DFT results

Calculations on In5As3S3 (space group Pmm2) with HSE06 yield a calculated band-gap energy of 1.00 eV.